formula & system & method & remark & result \\
\hline
BaTiO$_3$-based perovskite alloy with 6 Nd on the Ba sublattice and 6 Al on the Ti sublattice per 8 formula units & one quasi-random cell, stress-free, space group Ama2, pseudocubic axes a ≤ b ≤ c, single domain at 0 K and fixed strain & PBEsol & not checked against measurements; its symmetry isn't settled; one mode may be slightly unstable & large-signal permittivity along a over ±1 MV/cm 37.3; P$_a$(1 MV/cm) − P$_a$(0) 3.22 μC/cm2; stored energy density at 1 MV/cm along a 1.61 J/cm³ \\
NaCl-type CaO with 2 Zn substituted for Ca per 16 formula units & one quasi-random cell, stress-free, space group Fmm2, pseudocubic axes a ≤ b ≤ c, single domain at 0 K and fixed strain & PBEsol & not checked against measurements; functionals disagree on whether it's polar; the cell is polar, so this may be a frozen ferroelectric's response & large-signal permittivity along a over ±1 MV/cm 40.2; P$_a$(1 MV/cm) − P$_a$(0) 3.47 μC/cm2; stored energy density at 1 MV/cm along a 1.64 J/cm³ \\
anatase TiO2 with 3 B for Ti and 1 interstitial B in 12 formula units & lowest arrangement found, stress-free, space group P1, the ideal anatase cell's axes a ≤ b, single domain at 0 K and fixed strain & PBEsol & the same calculation in r2SCAN+rVV10 missed its lab check & b-axis large-signal dielectric constant κ for a ±1 MV/cm field swing 26.8; polarisation response to a 1 MV/cm field along b, in the less polarisable sense 2.25 μC/cm2; b-axis energy storage density (ESD) at 1 MV/cm in the stiffer sense 1.11 J/cm³; ΔP$_b$ from 0 to 1 MV/cm (E ∥ b, softer sense) 2.33 μC/cm2; stored energy density U under an electric field of 1 MV/cm in the more polarizable sense along b 1.17 J/cm³ \\
RP-phase Sr$_5$Ti$_4$O$_{13}$ with 1 Ca_Sr per 2 f.u. & stress-free, space group P1, the ideal Ruddlesden-Popper cell's axes a ≤ b, single domain at 0 K and fixed strain & LDA & the same calculation in r2SCAN+rVV10 missed its lab check; the cell is polar, so this may be a frozen ferroelectric's response & large-signal permittivity along a over ±1 MV/cm 145; change in a-axis polarization from 0 to 1 MV/cm for the field polarity with the smaller response 12.42 μC/cm2; energy storage density at 1 MV/cm along the a axis, in the stiffer sense 5.10 J/cm³; induced dipole moment per unit volume along a at 1 MV/cm (softer bias polarity) 13.08 μC/cm2; energy-storage density W at E = 1 MV/cm (E ∥ a, softer sense) 5.40 J/cm³ \\